Calculated properties

1. CaB4O7 (Pmn21): an optimally tuned hybrid (PBE-based) calculated excess of the least direct gap over the band gap, by the optimally tuned hybrid 0.34 eV, tuned share of exact exchange at short range 36.0 %, spread of the Wannier function that it's tuned on 0.82 Å²
2. B4Ir4Lu (P2/c), (001) slab: DFT (r2SCAN) (remark: on (001), C next to Lu, H to Ir) energy of CH4's fragments side by side in r2SCAN 0.28 eV
3. TlBi12O20 (I23): DFT (PBEsol) formation energy -1.17 eV per atom
4. γ-MnO2 (C2/m), (20-1) slab, on: cation: r²SCAN+U (remark: with the H2O split) adsorption energy of H2O on a metal or metalloid ion -1.70 eV, adsorption energy of H2O on a metal or metalloid ion less that of NH3 0.03 eV
5. InNaTa2 (P4/nmm): DFT (PBEsol) formation energy 0.07 eV per atom
6. Ir2MgSi (Fm-3m): BEEF-vdW density 13.14 g/cm³, states at Fermi level 0.28 per eV per atom
7. B2BaO6Zr (R-3), ion: H, by: interstitial, directions: 1: HSE06 (on a learned potential's structures, which DFT didn't relax again where its forces were small, with any size correction from that potential's own relaxations, and in HSE06's lattice) migration barrier for interstitial H along the easiest path, by HSE06 0.5 eV
8. AlCuZn (F-43m), (210) slab: DFT (r2SCAN) work function 4.19 eV
9. AlNd3O7Zn (P63): DFT (r2SCAN) (remark: 4f moments left out) net magnetic moment 0.00 μB per atom
10. CuInMgTe4Zn (I-4): r²SCAN+rVV10 net magnetic moment 0.00 μB per atom
11. GeMo31O47N (P1): r²SCAN+U volume 12.0 Å³ per atom
12. Cl3KSn (P212121): r²SCAN+rVV10 formation energy -1.67 eV per atom